{"compound": "β-Ga2O3", "space_group": "C2/m", "system": "vacancy of O next to interstitial H, charge +1, on the O site with 3 Ga at 1.84 to 1.94 Å, atom: O with 4 Ga at 1.92 to 2.08 Å, 2.5 Å from the defect", "method": "PBEsol ΔSCF on r2SCAN geometries", "remark": "such values missed their lab check; the H fills the vacancy", "O 1s BE shift referenced to the same crystallographic site in the pristine host [eV]": 0.68, "O 1s binding energy minus its site-averaged value in the defect-free lattice [eV]": 0.79}
{"compound": "SiO2 film on the Si(111) substrate", "system": "O atom (bonded to 2 Si at 1.59 to 1.78 Å with an angle of 120°; 2.3 Å from the defect's centre; 5.8 Å into the amorphous SiO2 from the interface) at interstitial H (charge -1; 6.0 Å into the amorphous SiO2 from the interface) in a stack", "method": "PBEsol ΔSCF on HSE06 geometries", "remark": "atoms' shifts narrowly missed their lab check; one small model of the interface", "defect-induced shift in the O 1s binding energy of the same atom [eV]": -2.44, "initial-state component of the O 1s CLS vs. the same atom in the defect-free cell [eV]": -1.98, "final-state relaxation contribution to the O 1s BE shift vs. the same atom with no defect [eV]": -0.46}
{"compound": "α-cristobalite SiO2(101) with 4.9 single silanols per nm²", "system": "O atom (in C8H11O2Si; bonded to C and Si; accepting an H bond from O; one of 2 alike) of the adsorbed product of the step O-H* + SiPh(OMe)3 → O-SiPh(OMe)2* + MeOH, coverage 0.61 per nm²", "method": "HSE06 ΔSCF on r2SCAN+rVV10 geometries", "remark": "not checked against measurements; the product may have lower forms", "core-level O 1s binding-energy shift (relative to O bonded to C and Si in gaseous SiPh(OMe)3) [eV]": 0.45}
{"compound": "amorphous InGaZnO4 of low density (5.24 g/cm³)", "system": "O atom (neighbours Ga at 1.86 Å (which has 4 O), Ga at 1.87 Å (4 O), In at 2.23 Å (5 O)), defect-free, quenched sample 3", "method": "r2SCAN ΔSCF", "remark": "not checked against measurements; a learned potential made the glass", "O 1s binding energy relative to the average for oxygen in the defect-free film [eV]": 0.51}
{"compound": "amorphous indium gallium zinc oxide with an atomic ratio of In:Ga:Zn = 1:3:6", "system": "O atom (neighbours Zn at 1.86 Å (which has 4 O), Zn at 1.90 Å (4 O), Zn at 1.92 Å (4 O)), sample 1, generated by quenching, no defect introduced", "method": "r2SCAN ΔSCF", "remark": "not checked against measurements; a learned potential made the glass", "O 1s binding energy relative to the average for oxygen in the defect-free film [eV]": -0.70}
{"compound": "amorphous Al2O3 on amorphous InGa3Zn2O8", "system": "O atom (bonded to 1 Al at 1.74 Å, 1 Ga at 1.85 Å and 1 Zn at 2.01 Å; 4.0 Å from the defect's centre; 1.1 Å into the amorphous InGa3Zn2O8 from the interface) at an O vacancy with added 2 H (charge +4; 1.1 Å into the amorphous Al2O3 from the interface) in a stack", "method": "HSE06 ΔSCF", "remark": "atoms' shifts narrowly missed their lab check; one small model of the interface; includes a wider rearrangement of the stack; atoms move off their sites; the passivant doesn't stay bonded at the defect", "ΔEB(O 1s) referenced to the average line position inside the a-InGa3Zn2O8 layer without the defect [eV]": 0.73}
{"compound": "monoclinic ZrO2(010) between TiN(001) electrodes with 5.5 more O per nm²", "system": "O atom (bonded to 1 Ti at 1.78 Å and 1 Zr at 2.04 Å with an angle of 149°; 2.0 Å from the defect's centre; 2.0 Å into the monoclinic ZrO2(010) from the electrode's outer plane) at a Ti vacancy (in the electrode's outer plane) in a stack", "method": "LAK ΔSCF on r2SCAN geometries", "remark": "atoms' shifts narrowly missed their lab check; one small model of the interface; includes a wider rearrangement of the stack; atoms move off their sites", "defect-induced shift in the O 1s binding energy of the same atom [eV]": 0.42}
{"compound": "amorphous InGa3Zn2O8 capped with amorphous HfO2", "system": "O atom (bonded to 1 H at 0.97 Å, 1 Ga at 1.84 Å and 1 In at 2.19 Å; bonded to the added H; 2.3 Å into the amorphous InGa3Zn2O8 from the interface) at C on O's site with added H (charge +4; spin moment 1 μB; 1.0 Å into the amorphous InGa3Zn2O8 from the interface) in a stack", "method": "PBEsol ΔSCF on HSE06 geometries", "remark": "atoms' shifts narrowly missed their lab check; one small model of the interface; the mean of any spin-split line; includes a wider rearrangement of the stack; atoms move off their sites; a lower structure may be missing", "defect-induced shift in the O 1s binding energy of the same atom [eV]": 2.06}
{"compound": "In-Zn-O in the amorphous phase (In:Zn at. ratio 1:1)", "system": "O atom (neighbours Zn at 1.87 Å (which has 4 O), Zn at 2.01 Å (5 O), In at 2.18 Å (6 O), In at 2.18 Å (6 O)), sample 3, generated by quenching, no defect introduced", "method": "r2SCAN ΔSCF", "remark": "not checked against measurements; a learned potential made the glass", "O 1s binding energy relative to the average for oxygen in the defect-free film [eV]": 0.49}
{"compound": "amorphous SiO2 on rutile SnO2(101)", "system": "mean line of the regular O atoms inside the amorphous SiO2 in a stack", "method": "r2SCAN ΔSCF on HSE06 geometries", "remark": "one small model of the interface; includes this model's interface dipole", "core-level O 1s binding-energy shift (relative to the mean line inside the rutile SnO2) [eV]": 1.10}
{"compound": "monoclinic ZrO2(-111) hydroxylated to 4.5 bridged OH groups/nm²", "system": "O atom (in C4H10O3P; bonded to P; accepting an H bond from O) of reacted BuPO3H2 (split into C4H10O3P (on Zr) and H (on O)), at a coverage of 0.75/nm²", "method": "r2SCAN ΔSCF on r2SCAN+rVV10 geometries", "remark": "not checked against measurements; other products may be lower", "core-level O 1s binding-energy shift (relative to O bonded to P in gaseous BuPO3H2) [eV]": -1.07, "initial-state part of the O 1s shift (relative to O bonded to P in gaseous BuPO3H2) [eV]": 0.30, "final-state (screening) part of the O 1s shift (relative to O bonded to P in gaseous BuPO3H2) [eV]": -1.37}
{"compound": "HfZrO4", "space_group": "Pc", "system": "C on O's site next to interstitial H, polar orthorhombic phase, Hf and Zr in alternate (001) planes, charge +1, on the O site with 2 Zr at 2.04 to 2.16 Å and 1 Hf at 2.13 Å, atom: O with 1 C at 1.55 Å, 2 Zr at 2.16 to 2.27 Å and 1 Hf at 2.34 Å, 1.5 Å from the defect", "method": "PBEsol ΔSCF on r2SCAN geometries", "remark": "such values missed their lab check", "O 1s BE shift referenced to the same crystallographic site in the pristine host [eV]": 1.69, "O 1s binding energy minus its site-averaged value in the defect-free lattice [eV]": 1.47}